Simulation summary

orthorhombic SnO2 (tin(IV) oxide) in C2221, #20 / r2SCAN meta-GGA / a 5.709 Å / unit-cell parameter b 9.856 Å / c-axis lattice parameter 9.689 Å / ρ_calc 3.672 g cm⁻³ / average nearest-neighbor distance 1.931 Å / shortest interatomic distance involving Sn 1.918 Å; vs experiment: SnO2 (tetragonal, P42/mnm): density = 6950 kg/m³, or 6.95 g/cm³ (293 K)